* trigonal LiNiGaCl6 in P-31c, no. 163, at the lattice parameters of LiPdGaCl6: r2SCAN net magnetic moment 0.22 μB/atom
* half-Heusler ErNiSb, biaxially strained by -2.25% in the (001) plane: PBEsol net magnetic moment 0.95 μB/atom
* rhombohedral NiO in R-3m, no. 166: rSCAN net magnetic moment 0.00 μB/atom
* orthorhombic CoCuC2 in Amm2, no. 38: RPBE net magnetic moment 0.31 μB/atom
* trigonal Cu3Fe3SSe5 in P3m1, no. 156, biaxially strained by +1% in the (0001) plane: rev-vdW-DF2 net magnetic moment 0.63 μB/atom
* Ce2NAs in P3m1, on the lattice of Y2NAs: PBEsol net magnetic moment 0.50 μB/atom
* LaFeO3 in R-3c: RPBE net magnetic moment 0.64 μB/atom; vs expt.: LaFeO3 (orthorhombic perovskite, Pnma): saturation moment per atom 0.0088 μB (single crystal, in a saturating field, weak ferromagnetic moment of canted antiferromagnet)
* Fe3Al in Fm-3m: AM05 net magnetic moment 1.46 μB/atom; vs expt.: saturation moment per atom 1.3 μB
* tetragonal AgNi2SbO4 in P4/nmm, no. 129: r2SCAN net magnetic moment 0.38 μB/atom
* tetragonal Ru5Co4Ni in P4/mmm, no. 123: RPBE net magnetic moment 0.69 μB/atom
* cubic perovskite KNiF3 in Pm-3m, -3% biaxial strain in the (001) plane: r2SCAN net magnetic moment 0.00 μB/atom
* cubic K2CrAgBr6 in Fm-3m, no. 225: revPBE net magnetic moment 0.30 μB/atom